DFT results

(tert-butyl)phosphine adsorbed on Ge(100)-(2×1):H with one H per dimer atom (in-plane cell area 1.28 nm²) was studied in r2SCAN+rVV10, where its shortest adsorbate–surface P–H distance (P of the adsorbate, H of the surface) equals 2.98 Å.